Computed values

DD-PBE0 on HSE06 geometries run on monoclinic hafnium(IV) oxide [P2_1/c], Ta–Lu defect pair (Ta(Hf)–Lu(Hf)), charge +1, spin 1/2, about C1 symmetry, nucleus: O with 3 Hf at 2.06 to 2.16 Å, 2.65 Å from the atom with the most spin (remark: the sign means little, as η is near 1) finished: quadrupole coupling eQVzz/h of ¹⁷O = -1.12 MHz